Al(N(CH3)2)2Cp on the Al-terminated Ni2Al3(10-11) surface by detailed balance with unit sticking on rev-vdW-DF2 (remark: this method missed its lab check on binding energies; an adsorbate's ring lies on the surface, and has nearly left its metal) → desorption rate constant at 200 °C, log10(k/s⁻¹) -13.1, desorption rate constant at 300 °C, log10(k/s⁻¹) -7.0, desorption rate constant at 400 °C, log10(k/s⁻¹) -2.7
AlCl adsorbed on Al/Cu-terminated η2-CuAl(001) (axes b < c < a) by detailed balance with unit sticking on rev-vdW-DF2 (remark: this method missed its lab check on binding energies) → desorption rate constant at 200 °C, log10(k/s⁻¹) -3.4, desorption rate constant at 300 °C, log10(k/s⁻¹) 0.0, desorption rate constant at 400 °C, log10(k/s⁻¹) 2.3
C2H4/Ir(100) adsorption system by detailed balance with unit sticking on RPBE//rev-vdW-DF2 (remark: the same calculation in rev-vdW-DF2 missed its lab check on binding energies) → desorption rate constant at 200 °C, log10(k/s⁻¹) 7.4, desorption rate constant at 300 °C, log10(k/s⁻¹) 9.0, desorption rate constant at 400 °C, log10(k/s⁻¹) 10.1
CH2CNCCH(ads) on CoSi2(110) with Co/Si termination by detailed balance with unit sticking on rev-vdW-DF2 (remark: this method missed its lab check on binding energies) → desorption rate constant at 200 °C, log10(k/s⁻¹) -22.5, desorption rate constant at 300 °C, log10(k/s⁻¹) -14.9, desorption rate constant at 400 °C, log10(k/s⁻¹) -9.7
HF/Rh(100) adsorption system by detailed balance with unit sticking on r2SCAN+rVV10//rev-vdW-DF2 (remark: the same calculation in rev-vdW-DF2 missed its lab check on binding energies) → desorption rate constant at 200 °C, log10(k/s⁻¹) 10.5, desorption rate constant at 300 °C, log10(k/s⁻¹) 10.9, desorption rate constant at 400 °C, log10(k/s⁻¹) 11.2
Ru(chd)(CO)3 adsorbed on Ru(10-15), chd: 1,3-cyclohexadiene by detailed balance with unit sticking on rev-vdW-DF2 (remark: this method missed its lab check on binding energies; some starts fell apart, so it may be short-lived) → desorption rate constant at 200 °C, log10(k/s⁻¹) -27.5, desorption rate constant at 300 °C, log10(k/s⁻¹) -19.3, desorption rate constant at 400 °C, log10(k/s⁻¹) -13.6
surface-bound MoOBr4 on silicon-terminated Mo5Si3(110) by detailed balance with unit sticking on r2SCAN+rVV10//rev-vdW-DF2 (remark: the same calculation in rev-vdW-DF2 missed its lab check on binding energies) → desorption rate constant at 200 °C, log10(k/s⁻¹) -25.7, desorption rate constant at 300 °C, log10(k/s⁻¹) -18.0, desorption rate constant at 400 °C, log10(k/s⁻¹) -12.7
adsorbed Al(N(CH3)2)Cl2 on the mixed Al–Ru-terminated (110) facet of RuAl by detailed balance with unit sticking on rev-vdW-DF2 (remark: this method missed its lab check on binding energies) → desorption rate constant at 200 °C, log10(k/s⁻¹) -10.1, desorption rate constant at 300 °C, log10(k/s⁻¹) -5.1, desorption rate constant at 400 °C, log10(k/s⁻¹) -1.7